Compound, Symmetry, System, Theory, Calculated VBM–CBM gap [eV], measured
C18H8N4Te2, C2/m, "+2% equibiaxial strain in (001), other strain components zero", HSE06+D3(BJ), 0.00, -
Ni1 V1, Pm-3m, -, HSE12, 0.00, -
Ta2O5 (tantalum pentoxide), Pbam, -, r²SCAN, 3.47, Ta2O5 (phase not stated): band gap = 4.0 eV
Hf1 Sb1 V1, I4/mmm, "+1% equibiaxial strain in (110), other strain components zero", HSE, 0.00, -